Simulation summary

CH3N(ads) → CH3(ads) + N(ads) on the Ru(0001) surface / RPBE//rev-vdW-DF2 / activation energy from the adsorbed reactant: 1.52 eV